antipolar orthorhombic (Pbca) Hf0.5Zr0.5O2 with Mg on 3.12% of the cation sites and compensating vacancies on 1.56% of the O sites, clamped to the polar phase's (111) plane at -1% biaxial strain, in its own lowest orientation, one quasi-random Zr16Hf15MgO63 cell by HSE06 on r2SCAN+rVV10 geometries (remark: not checked against measurements) -> relative energy with respect to the ferroelectric Pca2_1 film -10.9 meV per formula unit